Computed values

- ZrGe₂SiO₈ in Cmmm, #65: SCAN (remark: doubtful: it includes the strain energy of another functional's geometry) enthalpy of formation -2.50 eV atom⁻¹
- CuHFCl in R3m, #160, Pb on the Cu site, -1% biaxial strain in the (0001) plane (indexed on the ordered cell), 1 in 8: PBE+D3(BJ) lattice parameter a 3.815 Å, unit cell dimension c 16.67 Å, doped-site bond distance d_avg, averaged over the 3 nearest neighbours 2.614 Å, change in average atomic volume 2.098 %